Simulation summary

Calculations on the reaction Ru(tmm)(CO)3 → Ru(tmm)(CO)2* + CO (Ru(tmm)(CO)3 = tricarbonyl(trimethylenemethane)ruthenium) at a full inhibitor layer of aniline (bound by aniline + OH* → C6H6N* + H2O; 4.5 per nm²) on non-crystalline Al2O3 with 7.2 surface OH groups per square nanometer (A = 1.11 nm² per cell) with rev-vdW-DF2//r2SCAN+rVV10 (remark: not checked against measurements; a surface atom is drawn up, over an unknown barrier; from a constrained structure, not a true saddle; one patch of a glass that a learned potential made; the slab has a lower form) yield an apparent barrier (transition state vs. separated reactants) of 6.18 eV, an activation energy E_a referenced to the adsorbed state of 6.60 eV and a TS energy on the inhibited surface relative to that on the uninhibited surface, each at its best site of 5.30 eV.
With rev-vdW-DF2//r2SCAN+rVV10, we obtain for the reaction N-H* + Ru(tmm)(CO)3 → N-Ru(CO)3(tmm·H)* (Ru(tmm)(CO)3 = tricarbonyl(trimethylenemethane)ruthenium) at a full inhibitor layer of CF3COOH (bound by CF3COOH + NH2* → C2O2F3* + NH3; 3.4 per nm²), less one molecule per cell, on amorphous Si3N4 with 4.3 NH2 and 4.3 NH per nm² (1.16 nm² cell) (remark: not checked against measurements; from a constrained structure, not a true saddle; its edge-sharing tetrahedra may be unusually reactive; one patch of a glass that a learned potential made; the slab has a lower form; the true top may be higher) an apparent barrier (transition state vs. separated reactants) of 0.63 eV, an activation energy E_a referenced to the adsorbed state of 1.23 eV and a TS energy on the inhibited surface relative to that on the uninhibited surface, each at its best site of 0.24 eV.
Calculations on the reaction [C4H9S]* + HfCl4 → Cl* + [C4H9S]HfCl3 at a full inhibitor layer of butanethiol (bound by BuSH → C4H9S* + H*; 5.1 per nm²), less one molecule per cell, on bare C54-TiSi2(001) (1.57 nm² cell) with rev-vdW-DF2//r2SCAN+rVV10 (remark: not checked against measurements; from a constrained structure, not a true saddle; the products lie above the transition state; the slab has a lower form; the top may be a constrained point on the way into the layer) yield an apparent barrier (transition state vs. separated reactants) of 0.03 eV.
Calculations on the reaction [C2H3O2]* + Hf(MeCp)2Me(OMe) → Me* + [C2H3O2]Hf(MeCp)2(OMe)* (Hf(MeCp)2Me(OMe) = methoxo(methyl)bis(methylcyclopentadienyl)hafnium) at a full inhibitor layer of acetic acid (bound by AcOH → C2H3O2* + ½ H2; 7.6 per nm²) on bare Ru(0001) (1.57 nm² cell) with rev-vdW-DF2//r2SCAN+rVV10 (remark: not checked against measurements; from a constrained structure, not a true saddle) yield an apparent barrier (transition state vs. separated reactants) of 4.19 eV and an activation energy E_a referenced to the adsorbed state of 4.69 eV.
With HSE06-D3(BJ)//r2SCAN+rVV10, we obtain for the reaction O-H* + HfCl4 → O-HfCl3* + HCl at a full inhibitor layer of (dimethylamino)trimethylsilane (bound by SiMe3(NMe2) + H* → SiC3H9* + C2H7N; 2.7 per nm²) on amorphous MoO3 with an OH density of 4.1 nm⁻², as a model of native Mo oxide (A = 1.46 nm² per cell) (remark: not checked against measurements; a surface atom is drawn up, over an unknown barrier; from a constrained structure, not a true saddle; one patch of a glass that a learned potential made; the products lie above the transition state) an apparent barrier (transition state vs. separated reactants) of -0.52 eV and a TS energy on the inhibited surface relative to that on the uninhibited surface, each at its best site of -0.01 eV.
With r2SCAN+rVV10, we obtain for the reaction Si-H* + MoO2Cl2 → Si-Cl* + MoHO2Cl at a full inhibitor layer of butylphosphonic acid (bound by BuPO3H2 + H* → PC4H10O3* + H2; 5.1 per nm²), less one molecule per cell, on H-terminated Si(100)-(2×1), one H per surface dimer atom (A = 1.18 nm² per cell) (remark: not checked against measurements; from a constrained structure, not a true saddle) an apparent barrier (transition state vs. separated reactants) of 0.55 eV, an activation energy E_a referenced to the adsorbed state of 1.50 eV and a TS energy on the inhibited surface relative to that on the uninhibited surface, each at its best site of -0.02 eV.
Calculations on the reaction O-[C4H12NSi]* + Ru(EtCp)2 → O-Ru(EtCp)* + [C4H12NSi]EtCp (Ru(EtCp)2 = bis(ethylcyclopentadienyl)ruthenium) at a full inhibitor layer of bis(dimethylamino)dimethylsilane (bound by SiMe2(NMe2)2 + H* → SiC4H12N* + C2H7N; 0.7 per nm²) on methyl-terminated amorphous SiO2 with residual OH (2.8 Si-CH3 and 1.4 OH per nm²), a model of SiOCH (A = 1.45 nm² per cell) with optB88-vdW//r2SCAN+rVV10 (remark: not checked against measurements; a higher saddle may lie on the way; from a constrained structure, not a true saddle; one patch of a glass that a learned potential made; the slab may have a lower form) yield an apparent barrier (transition state vs. separated reactants) of 2.84 eV and an activation energy E_a referenced to the adsorbed state of 3.86 eV.
With RPBE//r2SCAN+rVV10, we obtain for the reaction Si(OH)(OtBu)3 → Si(OH)(OtBu)2* + OtBu* (Si(OH)(OtBu)3 = tris(tert-butoxy)(hydroxy)silane) on clean W(110) (A = 1.13 nm² per cell) (remark: r2SCAN+rVV10 missed its lab check on barriers; crowded by its periodic images) an apparent barrier (transition state vs. separated reactants) of 1.62 eV.
Calculations on the reaction Ru(tmm)(CO)3 → Ru(tmm)(CO)2* + CO (Ru(tmm)(CO)3 = tricarbonyl(trimethylenemethane)ruthenium) at a full inhibitor layer of bis(dimethylamino)dimethylsilane (bound by SiMe2(NMe2)2 + H* → SiC4H12N* + C2H7N; 1.7 per nm²), less one molecule per cell, on non-crystalline HfO2 with 6.7 surface OH groups per square nanometer (A = 1.19 nm² per cell) with rev-vdW-DF2//r2SCAN+rVV10 (remark: not checked against measurements; a spectator ligand has slipped on or left its metal; one patch of a glass that a learned potential made) yield an apparent barrier (transition state vs. separated reactants) of 1.07 eV, an activation energy E_a referenced to the adsorbed state of 1.82 eV and a TS energy on the inhibited surface relative to that on the uninhibited surface, each at its best site of 0.18 eV.
Calculations on the reaction Hf(NMe2)4 → Hf(NMe2)3* + NMe2* (Hf(NMe2)4 = tetrakis(dimethylamido)hafnium) at a full inhibitor layer of 3-hexyne (bound by hexyne → C6H9* + ½ H2; 3.4 per nm²) on bare Co(0001) (1.47 nm² cell) with optB88-vdW//r2SCAN+rVV10 (remark: not checked against measurements; from a constrained structure, not a true saddle) yield an apparent barrier (transition state vs. separated reactants) of 2.64 eV and an activation energy E_a referenced to the adsorbed state of 3.60 eV.
With rev-vdW-DF2 on r2SCAN+rVV10 geometries, we obtain for the reaction Mg-O + H2O → Mg-OH + H-O of one molecule with one Mg-O bond in amorphous MgAl2O4 (at one 2.14 Å bond picked for a low product, with the attacked Mg bonded to 5 O, and the leaving O to 2 Al and 2 Mg at angles of 106°, 116° and 130° to the bond) (remark: barely checked against measurements; a learned potential made the glass; other bonds change too; probably about 0.2 eV too low, to judge by coupled cluster on molecules; the search is unsure in glasses with a metal; includes a lasting rearrangement of the glass) an E_TS (vs. free gas + empty glass) of 0.05 eV.
With r2SCAN+rVV10, we obtain for the reaction O-H* + Ru(EtCp)2 → O-Ru(EtCp)* + EtCpH (Ru(EtCp)2 = bis(ethylcyclopentadienyl)ruthenium) at a full inhibitor layer of ethanol (bound by EtOH + OH* → C2H5O* + H2O; 4.1 per nm²), less one molecule per cell, on non-crystalline TiO2 with 4.1 surface OH groups per square nanometer (A = 1.46 nm² per cell) (remark: not checked against measurements; an unconfirmed saddle; one patch of a glass that a learned potential made) an apparent barrier (transition state vs. separated reactants) of 1.48 eV, an activation energy E_a referenced to the adsorbed state of 2.27 eV and a TS energy on the inhibited surface relative to that on the uninhibited surface, each at its best site of 1.08 eV.